DFT results

We ran rev-vdW-DF2//r2SCAN+rVV10 on the ligand transfer F* + Al(C2H5)3 → C2H5* + AlF(C2H5)2, which hands C2H5 to a top In atom (originally bonded to 6 F) on InF₃(011̄2) (in-plane supercell area: 1.17 nm2) (remark: r2SCAN+rVV10 missed its lab check on barriers; a lower path may exist; a more strongly bound state lies off this path; the saddle may be that of another motion) and found that its overall barrier (largest rise from any state to a later one, desorption included) is 1.42 eV.

When the etch step *PdCl + *Cl → PdCl2(g) (the Pd is an adatom, and takes Cl from the terrace) on Pd(111) bearing 3.8 terrace Cl per nm² (in-plane supercell area: 1.05 nm2) is calculated with rev-vdW-DF2//r2SCAN+rVV10 (remark: not checked against measurements; its electronic state is in doubt; the open-shell product is less sure; the saddle may be that of another motion), the overall barrier (largest rise from any state to a later one, desorption included) is 3.52 eV.

When the ligand transfer Cl* + H(Me2amd) → Me2amd* + HCl (Me2amd = N,N'-dimethylacetamidinate), which hands Me2amd to a top Hf atom (originally bonded to 4 O and 3 Cl) on chlorinated monoclinic HfO2(-111), with 9.2 Cl per nm² (1.31 nm² cell) is calculated with HSE06-D3(BJ)//r2SCAN+rVV10 (remark: r2SCAN+rVV10 missed its lab check on barriers; a lower path may exist; a surface atom is also pulled from its site; includes a rearrangement after desorption; includes the strain of a crowded layer; the saddle may be that of another motion), the overall barrier (largest rise from any state to a later one, desorption included) is 2.54 eV.

When the reaction O-H* + Co(EtCp)2 → O-Co(EtCp)* + EtCpH (first ligand exchange) on α-cristobalite SiO2(101) with 4.9 single silanols per nm² (1.63 nm² cell) is calculated with r2SCAN+rVV10 (remark: this method missed its lab check on barriers; a spin crossing wasn't calculated; its electronic state is in doubt), the overall barrier (largest rise from any state to a later one, desorption included) is 1.62 eV.

When inward transport of atomic fluorine at the Al₃Ti (110) facet terminated by aluminum (adsorbed fluorine at 5.7 atoms per nm² (4 per cell), only the most loosely bound atom leaving the adlayer, from its most favorable surface site to its most favorable site at most 2.15 Å below the surface) is calculated with BEEF-vdW on rescaled rev-vdW-DF2 geometries (remark: not checked against measurements; a lower route may have been missed), the overall barrier (without zero-point energy) is 2.98 eV.

We ran HSE06-D3(BJ)//r2SCAN+rVV10 on the reaction O-H* + Sn(iPr)(NMe2)3 → O-Sn(iPr)(NMe2)2* + HNMe2 (first ligand exchange) on α-Al₂O₃(0001) bearing 15.3 bridging OH per nm² (hydroxylated) (computational cell spanning 1.37 nm^2) (remark: r2SCAN+rVV10 missed its lab check on barriers; includes a rearrangement after desorption; the saddle may be that of another motion) and found that its overall barrier (largest rise from any state to a later one, desorption included) is 0.77 eV.

When the ligand transfer F* + SiCl(CH3)3 → Cl* + SiF(CH3)3, which hands Cl to a top Zn atom (originally bonded to 5 F) on ZnF₂(110) (in-plane supercell area: 1.65 nm2) is calculated with HSE06-D3(BJ)//r2SCAN+rVV10 (remark: r2SCAN+rVV10 missed its lab check on barriers; a more strongly bound state lies off this path), the overall barrier (largest rise from any state to a later one, desorption included) is 0.92 eV.

We ran rev-vdW-DF2 on penetration of atomic phosphorus into the silicon-terminated (112) surface of tetragonal-phase WSi₂ (phosphorus coverage 1.2 nm⁻², from the most favorable site on the surface to the most favorable one at most 2.15 Å beneath it) (remark: not checked against measurements; the saddle leads to a state with a displaced host atom) and found that its overall barrier (without zero-point energy) is 4.53 eV.

When out-diffusion of O toward the Si/Ti-terminated C54 TiSi₂(131) surface (axes chosen so that a < b < c, 1.4 oxygen atoms per square nanometre, from its most stable site down to 2.15 Å below to its most stable site on the surface) is calculated with r2SCAN+rVV10 on rescaled rev-vdW-DF2 geometries (remark: not checked against measurements; run without spin, though it may be magnetic), the overall barrier (without zero-point energy) is 0.13 eV.

When the etch step (*Si)(*SiH)2SiH + F(g) → (*Si)(*SiH)2Si• + HF(g) (F• taking H) on Si(110) surface with each topmost Si atom bonded to one H atom (lateral cell size: 1.25 nm²) is calculated with RPBE//r2SCAN+rVV10 (remark: r2SCAN+rVV10 missed its lab check on barriers; a lower path may exist; no saddle was found; semilocal DFT tends to lower or remove radicals' barriers), the overall barrier (largest rise from any state to a later one, desorption included) is 0.06 eV.

When the ligand transfer F* + SiI(CH3)3 → I* + SiF(CH3)3, which hands I to the added Al atom (originally bonded to 5 F) on α-AlF₃(011̄2) with one extra AlF₃ formula unit (in-plane supercell area: 1.92 nm2) is calculated with RPBE//r2SCAN+rVV10 (remark: r2SCAN+rVV10 missed its lab check on barriers; a higher saddle may lie on the way; a lower path may exist; the barrier may be largely the molecule's release from another site; the product has a lower form), the overall barrier (largest rise from any state to a later one, desorption included) is 1.97 eV.

When B in-diffusion at the Ni-terminated δ-Ni₂Si(100) surface (b < a < c, 1.9×10¹⁴ B atoms/cm², inward from the best on-surface site to the best site in the top 2.15 Å) is calculated with r2SCAN+rVV10 on rescaled rev-vdW-DF2 geometries (remark: not checked against measurements), the overall barrier (without zero-point energy) is 0.82 eV.

When inward transport of atomic sulfur at the ScSi (010) facet terminated by scandium (c < a < b setting, S at 1.7 nm⁻², most stable surface site → most stable subsurface site ≤ 2.15 Å deep) is calculated with r2SCAN+rVV10 on rescaled rev-vdW-DF2 geometries (remark: not checked against measurements; run without spin, though it may be magnetic; a whole plane shifted sideways, so it may depend on the slab's size; a lower route may have been missed; the saddle leads to a state with a displaced host atom), the overall barrier (without zero-point energy) is 4.11 eV.

We ran ωB97M-V//r2SCAN+rVV10 on the ligand transfer F* + HCOOH → HCOO* + HF, which hands HCOO to a top Zr atom (originally bonded to 6 F) on β-ZrF₄(100) surface (in-plane supercell area: 1.54 nm2) (remark: r2SCAN+rVV10 missed its lab check on barriers; the product has a lower form; the saddle may be that of another motion) and found that its overall barrier (largest rise from any state to a later one, desorption included) is 2.10 eV.

We ran HSE06-D3(BJ)//r2SCAN+rVV10 on the etch step *Al + *OH + HCl(g) → *Al-Cl + H2O(g) (HCl turning OH into H2O) on AlN(0001) with a mixed 3:1 OH:H₂O termination covering all outermost Al atoms (lateral cell size: 1.00 nm²) (remark: not checked against measurements; a higher saddle may lie on the way; includes a rearrangement after desorption; other bonds change too; the polar slab has an unscreened field; the saddle covers only a later part of the step; the saddle may be that of another motion; the surface is metastable, as it has a lower form) and found that its overall barrier (largest rise from any state to a later one, desorption included) is 0.51 eV.